We ran rev-vdW-DF2 on Ti(HN(CH3)2)(N(CH3)2)Cp(NH) adsorbed on N/Ti-terminated TiN(100) (remark: some starts fell apart, so it may be short-lived) and found that its shortest bond from adsorbate Ti to surface N is 2.03 Å, its shortest bond from adsorbate Ti to surface Ti is 2.83 Å, its shortest bond from adsorbate N to surface Ti is 2.05 Å, its longest Ti-N bond length within the adsorbate is 2.46 Å, its longest C-N bond length within the adsorbate is 1.48 Å and its longest C-C bond length within the adsorbate is 1.44 Å.